DFT results

| Formula | Space group | Case | Functional | Remark | Result |
|---|---|---|---|---|---|
| Y2CoSi2 (010) | C2/m | 8.2 Å film | GGA-PBEsol | - | electronic density of states near the Fermi level (within about 0.2 eV) 0.793 states/eV per atom; spin polarization ratio near the Fermi energy -0.72 %; highest spin moment of any atom 0.049 Bohr magnetons |
| TiFe2Rh | - | film with its surfaces parallel to the (110) planes, about 8 Å thick | GGA-PBEsol | doubtful | electronic density of states near the Fermi level (within about 0.2 eV) 0.761 states/eV per atom; spin polarization ratio near the Fermi energy -38.22 %; highest spin moment of any atom 2.882 Bohr magnetons |
| CrMn2Al (110) | P4/mmm | 8.0 Å film | GGA-PBEsol | doubtful | electronic density of states near the Fermi level (within about 0.2 eV) 0.877 states/eV per atom; spin polarization ratio near the Fermi energy -41.32 %; highest spin moment of any atom 2.121 Bohr magnetons |
| ZrAg2In (110) | Fm-3m | 9.5 Å film | rev-vdW-DF2 | - | electronic density of states near the Fermi level (within about 0.2 eV) 0.672 states/eV per atom |